First-principles data

ZnSnAl₄O₈ (C2/m), +1.5% equibiaxial strain in (001) / PBEsol / longest Sn–X distance (X = first-shell neighbor) 2.286 Å / out-of-plane strain normal to (001) -1.376 %
SnSi₂O₆ (C222), -0.8% equibiaxial strain in (001) / PBEsol / longest Sn–X distance (X = first-shell neighbor) 1.927 Å / out-of-plane strain normal to (001) 1.054 %
Hf₂SnGeO₈ (Immm), under an applied pressure of 7.5 GPa / PBEsol / longest Sn–X distance (X = first-shell neighbor) 2.084 Å / change in cell volume -3.252 %
ordered Sn₀.₅Ge₀.₅F₄ (C2/m), -1% uniaxial strain parallel to [010] / PBE+D3(BJ) / longest Sn–X distance (X = first-shell neighbor) 2.085 Å / mean transverse normal strain 0.057 %
Rb₂SnO₂ (P2₁2₁2₁) / PBE / longest Sn–X distance (X = first-shell neighbor) 2.118 Å
SnGe5 (C2/m), +0.5% biaxial strain in the (001) plane / PBE / longest Sn–X distance (X = first-shell neighbor) 2.684 Å / out-of-plane strain normal to (001) -0.321 %
SnGe₂N₄ (Pm), -1.5% uniaxial strain parallel to [100] / PBE / longest Sn–X distance (X = first-shell neighbor) 2.054 Å / mean transverse normal strain 0.394 %
Cs6ZnSnS6 (Cm), +1.2% biaxial strain in the (100) plane / PBEsol / longest Sn–X distance (X = first-shell neighbor) 2.421 Å / out-of-plane strain normal to (100) -0.980 %
copper cobalt tin selenide (Fmm2), under an applied pressure of 3 GPa / PBEsol / longest Sn–X distance (X = first-shell neighbor) 2.606 Å / change in cell volume -3.916 %
tin monoxide (Pmn2₁), under an applied pressure of 1 GPa / rVV10 / longest Sn–X distance (X = first-shell neighbor) 2.193 Å / change in cell volume -4.738 %
PdSn₄ (Ccce), -1% uniaxial strain parallel to [001] / r2SCAN / longest Sn–X distance (X = first-shell neighbor) 2.805 Å / mean transverse normal strain 0.322 %
HfSnO4 (Cmmm), +1% biaxial strain in the (001) plane / PBEsol / longest Sn–X distance (X = first-shell neighbor) 2.094 Å / out-of-plane strain normal to (001) -0.627 %
Pb₂TiSnO₆ (Pmm2), +1% equibiaxial strain in (001) / PBE / longest Sn–X distance (X = first-shell neighbor) 2.178 Å / out-of-plane strain normal to (001) -1.639 %
Cu₆GaSn (Pmm2), +0.8% equibiaxial strain in (001) / PBEsol / longest Sn–X distance (X = first-shell neighbor) 2.701 Å / out-of-plane strain normal to (001) -0.853 %
Sn₅S₂Se₂Te (Imm2), +1.5% equibiaxial strain in (010) / PBEsol / longest Sn–X distance (X = first-shell neighbor) 3.227 Å / out-of-plane strain normal to (010) -0.191 %
ordered Sn₀.₇₅Ge₀.₂₅O₂ (Immm) / PBE / longest Sn–X distance (X = first-shell neighbor) 2.110 Å
ordered Sn₀.₁₂₅Ge₀.₈₇₅ (Cm), -2% equibiaxial strain in (001) / PBEsol / longest Sn–X distance (X = first-shell neighbor) 2.600 Å / out-of-plane strain normal to (001) 1.407 %
SnPtS4 (P2/m), at 1 GPa / PBE+D3(BJ) / longest Sn–X distance (X = first-shell neighbor) 2.576 Å / change in cell volume -2.872 %
Ni₂AuSn (Cmcm), -1.2% uniaxial strain parallel to [100] / PBEsol / longest Sn–X distance (X = first-shell neighbor) 3.008 Å / mean transverse normal strain 0.555 %
Si₆CSn₅ (Cm), -2.4% uniaxial strain parallel to [100] / PBE / longest Sn–X distance (X = first-shell neighbor) 3.271 Å / mean transverse normal strain 0.696 %
SnPbSeTe (Pmn2₁), under an applied pressure of 6 GPa / rev-vdW-DF2 / longest Sn–X distance (X = first-shell neighbor) 2.848 Å / change in cell volume -13.10 %
SnWO₅ (Pmn2₁), +3% uniaxial strain parallel to [100] / PBE / longest Sn–X distance (X = first-shell neighbor) 2.132 Å / mean transverse normal strain -0.962 %
SnPtTe₄ (P2/m), -3% equibiaxial strain in (010) / rev-vdW-DF2 / longest Sn–X distance (X = first-shell neighbor) 3.003 Å / out-of-plane strain normal to (010) 2.050 %
BaPbSn₂O₆ (Pmm2), under an applied pressure of 16 GPa / PBE / longest Sn–X distance (X = first-shell neighbor) 2.038 Å / change in cell volume -9.491 %
SnSi₅C₆ (C2), under an applied pressure of 15 GPa / r2SCAN / longest Sn–X distance (X = first-shell neighbor) 2.089 Å / change in cell volume -6.137 %
SrSnS₃ (Amm2) / PBE / longest Sn–X distance (X = first-shell neighbor) 2.648 Å
Ni₃Cu₃Sn₂ (Amm2), +1.5% equibiaxial strain in (001) / PBEsol / longest Sn–X distance (X = first-shell neighbor) 2.734 Å / out-of-plane strain normal to (001) -1.453 %
MgSn₅O₆ (Cm), +2.4% uniaxial strain parallel to [010] / PBE / longest Sn–X distance (X = first-shell neighbor) 2.298 Å / mean transverse normal strain -0.295 %
AuCu2Sn (Amm2) / PBE / longest Sn–X distance (X = first-shell neighbor) 3.145 Å
alpha-BaSnP₂O₈, +0.8% uniaxial strain parallel to [001] / PBEsol / longest Sn–X distance (X = first-shell neighbor) 2.062 Å / mean transverse normal strain -0.153 %
ordered Sn₀.₂₅Si₀.₇₅C (Amm2), -1.6% uniaxial strain parallel to [100] / PBEsol / longest Sn–X distance (X = first-shell neighbor) 2.105 Å / mean transverse normal strain 0.288 %
Nb₃V₃SnGe (Pmm2), -0.8% uniaxial strain parallel to [010] / PBE / longest Sn–X distance (X = first-shell neighbor) 2.897 Å / mean transverse normal strain 0.234 %